Crystal	Space group	Theory	Result
Ba₃Al₂Te₆	#15	r2SCAN+rVV10 shifted to the HSE06 gap	refractive index at long wavelengths 2.51; electronic permittivity 6.32; refractive index at 589 nm 2.73; birefringence at long wavelengths 0.068; birefringence at 589 nm 0.083; onset of direct absorption at 1 per μm 2.90 eV
LuSAt	#59	r2SCAN shifted to the HSE06 gap + spin-orbit coupling	refractive index at long wavelengths 2.34; electronic permittivity 5.45; refractive index at 589 nm 2.52; birefringence at long wavelengths 0.190; birefringence at 589 nm 0.279; onset of direct absorption at 1 per μm 2.68 eV
TeCl	#12	r2SCAN+rVV10 shifted to the HSE06 gap	refractive index at long wavelengths 3.07; electronic permittivity 9.41; refractive index at 589 nm 3.75; birefringence at long wavelengths 0.521; birefringence at 589 nm 0.900; onset of direct absorption at 1 per μm 2.05 eV
SnP₄O₁₁	#64	r2SCAN shifted to the HSE06 gap	refractive index at long wavelengths 1.60; electronic permittivity 2.57; refractive index at 589 nm 1.62; birefringence at long wavelengths 0.027; birefringence at 589 nm 0.028; Abbe number 46
Na₂UPuBr₈	#10	r2SCAN+U shifted to the HSE06 gap	refractive index at long wavelengths 1.80; electronic permittivity 3.25; refractive index at 589 nm 1.77; birefringence at long wavelengths 0.122; birefringence at 589 nm 0.114; onset of direct absorption at 1 per μm 1.72 eV
K2(OH)Cl	P21/m	r2SCAN shifted to the HSE06 gap	refractive index at long wavelengths 1.52; electronic permittivity 2.31; refractive index at 589 nm 1.53; birefringence at long wavelengths 0.009; birefringence at 589 nm 0.008; Abbe number 53
RaSn(BO₃)₂	#148	r2SCAN shifted to the HSE06 gap	refractive index at long wavelengths 1.72; electronic permittivity 2.95; refractive index at 589 nm 1.73; birefringence at long wavelengths 0.057; birefringence at 589 nm 0.061; Abbe number 61
RuP3O9	P-1	r2SCAN shifted to the HSE06 gap	refractive index at long wavelengths 1.64; electronic permittivity 2.70; refractive index at 589 nm 1.67; birefringence at long wavelengths 0.072; birefringence at 589 nm 0.085; onset of direct absorption at 1 per μm 2.83 eV
NaOsOCl₄	#12	r2SCAN+rVV10 shifted to the HSE06 gap	refractive index at long wavelengths 2.63; electronic permittivity 6.92; refractive index at 589 nm 4.06; birefringence at long wavelengths 1.040; birefringence at 589 nm 3.908; onset of direct absorption at 1 per μm 1.52 eV
Rb2PbCeS4	P2/m	r2SCAN+rVV10 shifted to the HSE06 gap	refractive index at long wavelengths 2.43; electronic permittivity 5.88; refractive index at 589 nm 2.77; birefringence at long wavelengths 0.349; birefringence at 589 nm 0.727; onset of direct absorption at 1 per μm 1.78 eV
RaLaCo2O5	C2/m	r2SCAN+U shifted to the HSE06 gap	refractive index at long wavelengths 2.22; electronic permittivity 4.91; refractive index at 589 nm 2.36; birefringence at long wavelengths 0.156; birefringence at 589 nm 0.237; onset of direct absorption at 1 per μm 2.76 eV
KMgMnCl₆	#15	r2SCAN+U+rVV10 shifted to the HSE06 gap	refractive index at long wavelengths 1.79; electronic permittivity 3.21; refractive index at 589 nm 1.82; birefringence at long wavelengths 0.217; birefringence at 589 nm 0.350; onset of direct absorption at 1 per μm 1.86 eV
HfS₂Cl₂	#12	r2SCAN+rVV10 shifted to the HSE06 gap	refractive index at long wavelengths 2.22; electronic permittivity 4.94; refractive index at 589 nm 2.31; birefringence at long wavelengths 0.130; birefringence at 589 nm 0.147; onset of direct absorption at 1 per μm 3.29 eV
Cs₃Na₂CeBr₉	#164	r2SCAN+rVV10 shifted to the HSE06 gap	refractive index at long wavelengths 1.84; electronic permittivity 3.40; refractive index at 589 nm 2.03; birefringence at long wavelengths 0.055; birefringence at 589 nm 0.189; onset of direct absorption at 1 per μm 1.59 eV
Ba₂Sr(PO₄)₂	#166	r2SCAN shifted to the HSE06 gap	refractive index at long wavelengths 1.73; electronic permittivity 2.99; refractive index at 589 nm 1.75; birefringence at long wavelengths 0.002; birefringence at 589 nm 0.002; Abbe number 68
ThHSI	R3m	r2SCAN+rVV10 shifted to the HSE06 gap	refractive index at long wavelengths 2.39; electronic permittivity 5.72; refractive index at 589 nm 2.50; birefringence at long wavelengths 0.104; birefringence at 589 nm 0.121; Abbe number 17
Ac₂MgSnO₆	#14	r2SCAN shifted to the HSE06 gap	refractive index at long wavelengths 1.98; electronic permittivity 3.92; refractive index at 589 nm 2.01; birefringence at long wavelengths 0.018; birefringence at 589 nm 0.019; Abbe number 48
IrSe₂F	#12	r2SCAN shifted to the HSE06 gap	refractive index at long wavelengths 3.28; electronic permittivity 10.7; refractive index at 589 nm 3.86; birefringence at long wavelengths 0.657; birefringence at 589 nm 2.047; onset of direct absorption at 1 per μm 1.43 eV
Ba₅Sb₂O₁₀	#36	r2SCAN shifted to the HSE06 gap	refractive index at long wavelengths 1.90; electronic permittivity 3.62; refractive index at 589 nm 1.94; birefringence at long wavelengths 0.053; birefringence at 589 nm 0.057; Abbe number 38
La₂ZnCoO₆	#148	r2SCAN+U shifted to the HSE06 gap	refractive index at long wavelengths 2.53; electronic permittivity 6.42; refractive index at 589 nm 2.80; birefringence at long wavelengths 0.039; birefringence at 589 nm 0.052; onset of direct absorption at 1 per μm 2.60 eV
NaSc₂PaS₆	#146	r2SCAN shifted to the HSE06 gap	refractive index at long wavelengths 2.51; electronic permittivity 6.29; refractive index at 589 nm 2.72; birefringence at long wavelengths 0.011; birefringence at 589 nm 0.015; Abbe number 8.1
Ag₂HgSnSe₂S₂	#5	r2SCAN+rVV10 shifted to the HSE06 gap	refractive index at long wavelengths 2.95; electronic permittivity 8.70; refractive index at 589 nm 3.03; birefringence at long wavelengths 0.064; birefringence at 589 nm 0.217; onset of direct absorption at 1 per μm 0.77 eV
Rb3Ba2RuO6	C2/m	r2SCAN shifted to the HSE06 gap	refractive index at long wavelengths 2.01; electronic permittivity 4.06; refractive index at 589 nm 2.11; birefringence at long wavelengths 0.061; birefringence at 589 nm 0.076; Abbe number 11
Ba2TeS4	P21/m	r2SCAN+rVV10 shifted to the HSE06 gap	refractive index at long wavelengths 2.54; electronic permittivity 6.43; refractive index at 589 nm 2.86; birefringence at long wavelengths 0.430; birefringence at 589 nm 0.715; onset of direct absorption at 1 per μm 2.35 eV
Na₂GeOSe₂	#36	r2SCAN shifted to the HSE06 gap	refractive index at long wavelengths 2.00; electronic permittivity 4.00; refractive index at 589 nm 2.09; birefringence at long wavelengths 0.291; birefringence at 589 nm 0.351; Abbe number 14
RaU₂O₇	#141	r2SCAN shifted to the HSE06 gap + spin-orbit coupling	refractive index at long wavelengths 2.03; electronic permittivity 4.12; refractive index at 589 nm 2.08; birefringence at long wavelengths 0.249; birefringence at 589 nm 0.267; Abbe number 27
AgRhF₆	#14	r2SCAN shifted to the HSE06 gap	refractive index at long wavelengths 2.68; electronic permittivity 7.20; birefringence at long wavelengths 0.809; birefringence at 589 nm 1.051; onset of direct absorption at 1 per μm 1.54 eV; calculated onset above band gap 0.00 eV
Rb₂ScNpSe₄	#10	r2SCAN+rVV10 shifted to the HSE06 gap	refractive index at long wavelengths 2.43; electronic permittivity 5.91; refractive index at 589 nm 3.11; birefringence at long wavelengths 0.351; birefringence at 589 nm 1.210; onset of direct absorption at 1 per μm 1.47 eV
C₁₄H₉BrO₃S	#4	r2SCAN+rVV10 shifted to the HSE06 gap	refractive index at long wavelengths 2.01; electronic permittivity 4.03; refractive index at 589 nm 2.25; birefringence at long wavelengths 0.690; birefringence at 589 nm 1.148; onset of direct absorption at 1 per μm 2.75 eV
Cs₂PSe₅	#2	r2SCAN+rVV10 shifted to the HSE06 gap	refractive index at long wavelengths 2.24; electronic permittivity 5.01; refractive index at 589 nm 2.44; birefringence at long wavelengths 0.265; birefringence at 589 nm 0.342; onset of direct absorption at 1 per μm 2.45 eV
C16H20Br4CdN6O8	P-1	r2SCAN+rVV10 shifted to the HSE06 gap	refractive index at long wavelengths 1.73; electronic permittivity 3.01; refractive index at 589 nm 1.77; birefringence at long wavelengths 0.204; birefringence at 589 nm 0.228; Abbe number 30
CsNaMnCl₄	#11	r2SCAN+U+rVV10 shifted to the HSE06 gap	refractive index at long wavelengths 1.64; electronic permittivity 2.69; refractive index at 589 nm 1.66; birefringence at long wavelengths 0.022; birefringence at 589 nm 0.024; Abbe number 43